Calculated properties

Compound	System	Method	Remark	Result
bare (100) face of TiN	reaction [C4H9S]* + HfCl4 → Cl* + [C4H9S]HfCl3 at a full inhibitor layer of butanethiol (bound by BuSH → C4H9S* + ½ H2; 5.6 per nm²), 1.78 nm² cell, gas at 10 Pa	transition-state theory on r²SCAN+rVV10	not checked against measurements; from a constrained structure, not a true saddle; the reference layer relaxed to a lower form; the top may be a constrained point on the way into the layer; with estimated vibrations	log10 of the forward prefactor in s⁻¹ at 250 °C, with the adsorbed state as the initial state 12.0; log k (base 10, k in s⁻¹) for the surface reaction from the adsorbed state at 250 °C -13.3
amorphous Al$_2$O$_3$ with 7.2 OH per 100 Å² of surface	reaction O-[C4H12NSi]* + MoO2Cl2 → O-MoOCl2(O[C4H12NSi])* at a full inhibitor layer of bis(dimethylamino)dimethylsilane (bound by SiMe2(NMe2)2 + H* → SiC4H12N* + C2H7N; 1.8 per nm²), 1.11 nm² cell, gas at 10 Pa	transition-state theory on r²SCAN+rVV10	not checked against measurements; one patch of a glass that a learned potential made; the slab has a lower form; with estimated vibrations	log10 of the forward prefactor in s⁻¹ at 400 °C, with the adsorbed state as the initial state 13.2; log k (base 10, k in s⁻¹) for the surface reaction from the adsorbed state at 400 °C -2.9
bare (0001) face of ruthenium	reaction [C6H5N]H* + SiH(NMe2)3 → [C6H5N]SiH(NMe2)2* + HNMe2 (SiH(NMe2)3 = tris(dimethylamino)silane) at a full inhibitor layer of aniline (bound by aniline → C6H6N* + ½ H2; 1.9 per nm²), 1.57 nm² cell, gas at 10 Pa	transition-state theory on r²SCAN+rVV10	not checked against measurements; with estimated vibrations	log10 of the forward prefactor in s⁻¹ at 250 °C, with the adsorbed state as the initial state 10.4; log k (base 10, k in s⁻¹) for the surface reaction from the adsorbed state at 250 °C 0.9
amorphous SiO$_2$ with 4.1 OH per 100 Å² of surface	reaction O-H* + Mo(NtBu)2(NMe2)2 → O-Mo(NtBu)2(NMe2)* + HNMe2 (Mo(NtBu)2(NMe2)2 = bis(tert-butylimido)bis(dimethylamido)molybdenum) at a full inhibitor layer of trimethoxy(propyl)silane (bound by Si(nPr)(OMe)3 + H* → SiC5H13O2* + CH4O; 2.8 per nm²), 1.45 nm² cell, gas at 10 Pa	transition-state theory on r²SCAN+rVV10	not checked against measurements; from a constrained structure, not a true saddle; one patch of a glass that a learned potential made; the slab has a lower form; with estimated vibrations	log10 of the forward prefactor in s⁻¹ at 250 °C, with the adsorbed state as the initial state 7.8; log k (base 10, k in s⁻¹) for the surface reaction from the adsorbed state at 250 °C -39.2